Computed values

Crystal, Space group, System, Theory, Result
antifluorite rubidium sulphide, -, +1.5% uniaxial strain along [001], PW91, calculated smallest direct gap 2.406 eV
lithium barium fluoride, Pm3̄m, +1% uniaxial strain along [001], DFT-PBEsol, volume 12.4 Å³/atom
fcc calcium, Fm3̄m, -, WC, density of states within about 0.2 eV of the Fermi level 1.208 states/eV per atom; mean Fermi velocity 3.981 10⁵ m/s
HgNa₂I₄, P4̄2m, -, DFT-r2SCAN, calculated smallest direct gap 2.314 eV